Task: estimate the r²SCAN result for SrAlB2O6 in R-3 (at 4 GPa).
Answer: relative volume change -3.745 %

Q: What does revTPSS give for trichromium silicide (Cr3Si) in Fm-3m (remark: doubtful)?
A: The ΔEf is -0.23 eV atom⁻¹.
In experiments on Cr3Si (cubic, Pm-3n), the formation enthalpy is -33.7 kcal/mol, or -0.365 eV/atom.

Q: What does HSE06 give for calcium orthostannate (Ca2SnO4) in Pbam (+3% biaxial strain in the (010) plane)?
A: The calculated bandgap energy is 4.15 eV.
Experiment gives unstrained Ca2SnO4 (Pbam) a band gap of 5.05 eV.

Q: What does PET-OMat-S (machine-learned potential) give for Ga3AlBAs5 in R3m?
A: The c44 is 38.20 GPa, the ν_VRH is 0.243, the Vickers hardness predicted by an empirical model is 6.338 GPa, the aggregate compressional wave velocity VP is 5.107 km/s, the transverse sound velocity vt of the polycrystalline aggregate is 2.975 km/s and the Debye temperature (elastic) is 351.9 K.

Task: estimate the PBEsol result for Rb3KZn2Pb2 in Pm (remark: doubtful: the gap is so narrow that the bands may be inverted).
Answer: directional harmonic mean hole mass ⟨1/mh*⟩⁻¹ 0.924 m_e

Task: estimate the r²SCAN+SOC result for BaMoSe3 in P63/mmc (at 4 GPa).
Answer: D(E) averaged from about 0.2 eV below to about 0.2 eV above EF 0.393 states/eV per atom, maximum site-projected spin moment 1.323 μB and largest orbital moment magnitude on any atom 0.037 μB

Task: estimate the rigid-ion Morse (force field) result for monoclinic CaGe2O5 (-2.4% biaxial strain in the (100) plane).
Answer: strain energy 14.63 meV per atom and average in-plane normal stress (+ tensile, − compressive) -8.608 GPa

Task: estimate the MS-PBEl result for Sc4Sb2PSe in P4/mmm (on the lattice of Sc4As2PSe).
Answer: D(E) averaged from about 0.2 eV below to about 0.2 eV above EF 0.238 states/eV per atom